Calculated properties

## rhombohedral FrBa₂Co₂F₉ (R3m)
r2SCAN+U results
number of electrons in occupied 5p states per Ba atom: 6.0
VBM-referenced center of mass of the occupied Ba 5p partial DOS: -10.96 eV
number of electrons in occupied 3d states per Co atom: 7.1
VBM-referenced center of mass of the occupied Co 3d partial DOS: -2.12 eV
number of electrons in occupied 2p states per F atom: 5.8
VBM-referenced center of mass of the occupied F 2p partial DOS: -3.34 eV

## Ho(SO4)(OH) (P21/c)
r²SCAN results
remark: 4f levels left out
computed minimum vertical gap between the valence and conduction bands: 6.44 eV

## TlAgFe2Cl8 (R-3)
r2SCAN+U+rVV10 results
Tl-site V_zz: -2.37 ×10²¹ V/m²
asymmetry parameter η of the Tl EFG tensor: 0.03
Ag-site V_zz: -0.86 ×10²¹ V/m²
asymmetry parameter η of the Ag EFG tensor: 0.01
Fe-site V_zz: 0.57 ×10²¹ V/m²
asymmetry parameter η of the Fe EFG tensor: 0.01

## trigonal LaCeGeI₂ (P3m1)
r2SCAN+rVV10 results
closest Ce–Ge contact distance: 3.05 angstrom
closest La–Ge contact distance: 3.07 angstrom
closest Ce–I contact distance: 3.27 angstrom
closest La–I contact distance: 3.30 angstrom

## orthorhombic Ag₅Ge (Cmmm)
r²SCAN results
N(E_F): 0.30 per eV per atom

## tetragonal Ag₅CuF₈ (I-4)
r2SCAN+U results
mean atomic volume: 13.1 Å3/atom

## rhombohedral K₃LiPa₃Se₈ (R-3m)
r2SCAN+rVV10 results
Pa spin moment magnitude (with SOC): 0.79 μB
net spin magnetic moment including spin–orbit interaction: 2.71 μB per formula unit

## orthorhombic Sc₃Rh₂Al₉ (Immm)
r²SCAN results
mean atomic volume: 16.8 Å3/atom